Simulation summary

EV93 predicts that Cs2Al2P2S in C2/m (remark: doubtful) has a conduction-band effective mass of 0.42 m_0. mTASK gives ordered Cs0.5K0.5Br in Fm-3m a conduction-band effective mass of 0.68 m_0. DFT-PBEsol predicts that SnTaAsO6 in P312 has a conduction-band effective mass of 0.85 m_0. r2SCAN+D3(BJ) predicts that SrIn2SnO6 in R-3 has a conduction-band effective mass of 0.34 m_0. rVV10 predicts that Bi3SbS4F4 in Pm has a conduction-band effective mass of 0.51 m_0. HISS predicts that ScNbO4 in Pnc2 has a conduction-band effective mass of 2.14 m_0. DFT-PBEsol gives Ca3Zn3Bi2SbH3 in R3 a conduction-band effective mass of 0.22 m_0. DFT-PBEsol gives LiCu3TiTe4 in P-43m a conduction-band effective mass of 1.46 m_0. r2SCAN+D4 gives SrCaNCl in P63mc a conduction-band effective mass of 0.71 m_0. r2SCAN+D3(BJ) gives BaVSbO6 in P312 a conduction-band effective mass of 1.09 m_0. r2SCAN+SOC predicts that ordered SrLuCuSe1.5S1.5 in Cm has a conduction-band effective mass of 0.57 m_0. AK13 predicts that K4HgSb2 in R-3m (remark: doubtful) has a conduction-band effective mass of 1.59 m_0. HLE16 predicts that K2TiH6 in P-62m has a conduction-band effective mass of 2.74 m_0. DFT-PBEsol predicts that LiCa2NTe in P4/mmm (remark: doubtful: the gap is so narrow that the bands may be inverted) has a conduction-band effective mass of 0.23 m_0. TM predicts that YHCl2 in P63/mmc has a conduction-band effective mass of 0.90 m_0. BLYP predicts that Li2CdSiSe2Te2 in Fmm2 has a conduction-band effective mass of 0.17 m_0. WC gives NaBeAs in P-6m2 (remark: doubtful) a conduction-band effective mass of 0.38 m_0. DFT-r2SCAN gives NaCaBN2 in I-4m2 a conduction-band effective mass of 0.51 m_0. MS0 gives MgBeZn4S6 in P3m1 a conduction-band effective mass of 0.24 m_0. DFT-PBEsol predicts that ordered ZnS0.8Se0.2 in Imm2 has a conduction-band effective mass of 0.15 m_0. DFT-r2SCAN predicts that ordered Ta0.5Nb0.5CoSi0.75Ge0.25 in I-42m has a conduction-band effective mass of 0.26 m_0. TASK gives SiBiS3 in P-31m a conduction-band effective mass of 0.55 m_0. DFT-PBEsol predicts that ordered Zn1.5Cd0.5As2O7 in P1 has a conduction-band effective mass of 0.29 m_0. DFT-r2SCAN gives ordered Mg0.2Hg0.4Zn0.4S in I-4m2 a conduction-band effective mass of 0.16 m_0.